We ran r2SCAN+rVV10 on rhombohedral H6O2ICl in R3m (-3% equibiaxial strain in (0001)) and found that its ΔE vs. the undeformed cell is 2.645 meV per atom and its average in-plane stress (tensile positive) is -0.963 GPa.
When pyrochlore V2Lu2O7 (+1.2% uniaxial strain parallel to [110]) is calculated with GGA-PBEsol, the net magnetization is 0.18 μ_B/atom. In the lab, unstrained V2Lu2O7 (pyrochlore, Fd-3m) shows a saturation moment per atom of 0.169 μB (4.2 K).
When trigonal Bi4As2Se3 in P-3m1 is calculated with SevenNet-l3i5+D3(BJ) (machine-learned potential), the polycrystalline shear modulus in the Voigt-Reuss-Hill approximation is 21.76 GPa, the VRH-averaged elastic modulus E is 57.17 GPa, the second-order elastic constant C11 is 84.84 GPa, the second-order elastic constant C12 is 34.15 GPa, the second-order elastic constant C13 is 40.50 GPa and the second-order elastic constant C33 is 63.47 GPa.
When hexagonal Ga2Rb2SiGe in P-6m2 (+1% equibiaxial strain in (0001)) is calculated with BEEF-vdW, the ΔE vs. the undeformed cell is 1.790 meV per atom and the average in-plane stress (tensile positive) is 0.936 GPa.
We ran PBEsol+D3(BJ) on rhombohedral In2LaKI6 in R3 (remark: doubtful: it includes the strain energy of another functional's geometry) and found that its heat of formation is -1.31 eV atom⁻¹.
We ran HSE on orthorhombic RuWSiGe3 in Amm2 and found that its computed bandgap energy is 0.00 eV.
We ran GGA-PBEsol on cubic NiCr4AgS8 in F-43m (remark: doubtful) and found that its average DOS within approximately ±0.4 eV of the Fermi level is 0.430 states/eV per atom, its degree of spin polarisation around EF is 68.00 %, its polycrystalline shear modulus in the Voigt-Reuss-Hill approximation is 33.60 GPa, its VRH-averaged elastic modulus E is 89.50 GPa, its second-order elastic constant C11 is 131.5 GPa and its second-order elastic constant C12 is 67.24 GPa.
When BaCaBiTaO6 in Cm (on the lattice of BaSrBiTaO6) is calculated with GW (G0W0@HSE06), the computed bandgap energy is 4.17 eV.
We ran r²SCAN on rhombohedral Sn2NaCsCl6 in R3 and found that its mass per unit volume is 3.023 g/cc, its mean nearest-neighbour distance is 2.696 Å, its cell length a is 7.820 Å and its mean Cs-site bond distance (CN = 6) is 3.514 Å.
We ran HSE on rhombohedral Sn2Au in R-3m (sheared by +0.75% between the [11-20] and [0001] axes) and found that its average DOS within approximately ±0.2 eV of the Fermi level is 0.479 states/eV per atom and its mean Fermi velocity ⟨vF⟩ is 10.51 10⁵ m/s.
When rhombohedral CaSrNBr in R-3m is calculated with r²SCAN, the volume per atom is 22.4 Å^3/atom.
When Cd2Hg2SeTe3 in P3m1 is calculated with BEEF-vdW, the volume per atom is 36.3 Å^3/atom.
When β-vanadium(V) oxide in P2_1/m (+2.4% uniaxial strain parallel to [100]) is calculated with r2SCAN+D3(BJ) (remark: doubtful), the shortest O–X distance (X in the first shell) is 1.560 Å.
When trigonal Cd2NaCsP2 in P-3m1 is calculated with GGA-PBEsol, the heat of formation is -0.31 eV atom⁻¹.
We ran HSE on rutile GeO2 in P42/mnm (+2% uniaxial strain along [110], other dimensions held) and found that its computed lowest direct bandgap is 3.551 eV. When unstrained GeO2 (rutile, P42/mnm) is measured, the band gap is 4.68 eV.
We ran rigid-ion Morse (force field) on monoclinic MgGeO3 (magnesium metagermanate) in C2/m and found that its lowest zone-center optical phonon frequency (negative if imaginary) is 112.6 cm-1.
When orthorhombic TiWSiGe3 in Amm2 is calculated with GGA-PBEsol, the heat of formation is -0.29 eV atom⁻¹.
When PtAu2In in I-4m2 is calculated with SevenNet-0 (machine-learned potential), the volume per atom is 18.0 Å^3/atom.
When trigonal Ga2AgAu2Lu in P-3m1 is calculated with MACE-MPA-0 (machine-learned potential), the incompressibility is 86 GPa.
When tetragonal Ir2FeCr5N2 in I4/mmm is calculated with GGA-PBEsol (remark: doubtful: two programs disagree under PBEsol), the net magnetization is 0.06 μ_B/atom.
When trigonal Al5InSb6 in P3m1 (at the lattice parameters of InGa5Sb6) is calculated with EV93, the computed lowest direct bandgap is 0.923 eV.
When NaCs4NBr2 in R-3m is calculated with vdW-DF-C09, the average DOS within approximately ±0.2 eV of the Fermi level is 0.721 states/eV per atom.
When tetragonal ordered Ba2As0.5P0.5 in P4/mmm is calculated with GGA-PBEsol, the ρλ perpendicular to the c-axis is 25.71 10⁻¹⁶ Ω m², the ρλ along the c-axis is 28.33 10⁻¹⁶ Ω m², the Poisson's ratio νH in the Hill approximation is 0.349, the polycrystalline P-wave velocity is 3.016 km/s, the S-wave velocity of the polycrystalline material is 1.453 km/s and the Debye temperature derived from elastic moduli is 145.9 K.
We ran GGA-PBEsol on BaIn2O4 in P21/m and found that its electron band mass is 0.32 mₑ.